amorphous Se-Te-Ge-Si (9 at.% Te, 8 at.% Ge and 8 at.% Si, balance Se) / r2SCAN (remark: a learned potential made the glass) / low-frequency dielectric constant: 9.197
amorphous (Hf$_{0.61}$Ti$_{0.39}$)O$_{2}$ / r2SCAN (remark: a learned potential made the glass) / low-frequency dielectric constant: 22.838
amorphous Se-Si (18 at.% Si, balance Se) / r2SCAN (remark: a learned potential made the glass) / low-frequency dielectric constant: 6.913
amorphous indium magnesium germanium zinc oxide (In$_{0.65}$Mg$_{0.14}$Ge$_{0.13}$Zn$_{0.08}$O$_{1.455}$) / r2SCAN (remark: a learned potential made the glass) / low-frequency dielectric constant: 14.434
amorphous hafnium aluminum yttrium oxide (Hf$_{0.64}$Al$_{0.25}$Y$_{0.11}$O$_{1.82}$) / r2SCAN (remark: a learned potential made the glass) / low-frequency dielectric constant: 17.007
amorphous silicon strontium boron aluminum oxide (Si$_{0.58}$Sr$_{0.17}$B$_{0.15}$Al$_{0.1}$O$_{1.705}$) / r2SCAN (remark: a learned potential made the glass) / low-frequency dielectric constant: 5.702
amorphous SiC$_{0.328}$N$_{0.164}$ (2.581 g/cc) / r2SCAN (remark: a learned potential made the glass) / low-frequency dielectric constant: 15.709
amorphous boron silicon oxide (B$_{0.54}$Si$_{0.46}$O$_{1.73}$) / r2SCAN (remark: a learned potential made the glass) / low-frequency dielectric constant: 3.421
amorphous P12Ge11As9Se68 / r2SCAN (remark: a learned potential made the glass) / low-frequency dielectric constant: 10.343
amorphous B-N (35 at.% N, balance B, 2.160 g/cc) / r2SCAN (remark: a learned potential made the glass) / low-frequency dielectric constant: 9.029
amorphous Zn70Mg30 oxide / r2SCAN (remark: a learned potential made the glass) / low-frequency dielectric constant: 11.351
amorphous Sn42Si24Zr20In14 oxide / r2SCAN (remark: a learned potential made the glass) / low-frequency dielectric constant: 13.681
amorphous Si52Ca48 oxide / r2SCAN (remark: a learned potential made the glass) / low-frequency dielectric constant: 8.350
amorphous (Ge$_{0.31}$Ti$_{0.31}$Si$_{0.19}$Te$_{0.19}$)O$_{2}$ / r2SCAN (remark: a learned potential made the glass) / low-frequency dielectric constant: 10.254
amorphous Ge-Te-Si (36 at.% Te and 22 at.% Si, balance Ge) / r2SCAN (remark: a learned potential made the glass) / low-frequency dielectric constant: 19.201
amorphous Si53Zn36Zr11 oxide / r2SCAN (remark: a learned potential made the glass) / low-frequency dielectric constant: 8.089
amorphous yttrium hafnium silicon lanthanum oxide (Y$_{0.45}$Hf$_{0.21}$Si$_{0.2}$La$_{0.14}$O$_{1.705}$) / r2SCAN (remark: a learned potential made the glass) / low-frequency dielectric constant: 15.824
amorphous tantalum gallium lead oxide (Ta$_{0.55}$Ga$_{0.27}$Pb$_{0.18}$O$_{1.96}$) / r2SCAN (remark: a learned potential made the glass) / low-frequency dielectric constant: 18.006
amorphous Si91Ge9 oxide / r2SCAN (remark: a learned potential made the glass) / low-frequency dielectric constant: 3.833
amorphous La58Hf42 oxide / r2SCAN (remark: a learned potential made the glass) / low-frequency dielectric constant: 22.268
amorphous aluminum lanthanum hafnium zirconium oxide (Al$_{0.65}$La$_{0.2}$Hf$_{0.09}$Zr$_{0.06}$O$_{1.575}$) / r2SCAN (remark: a learned potential made the glass) / low-frequency dielectric constant: 14.783
amorphous B52Si22Al16Zn10 oxide / r2SCAN (remark: a learned potential made the glass) / low-frequency dielectric constant: 5.007
amorphous Hf76Ta17Zr7 oxide / r2SCAN (remark: a learned potential made the glass) / low-frequency dielectric constant: 19.594
amorphous Al$_{32.1}$Hf$_{5.5}$Zr$_{4.6}$O$_{36.4}$N$_{21.4}$ / r2SCAN (remark: a learned potential made the glass) / low-frequency dielectric constant: 12.161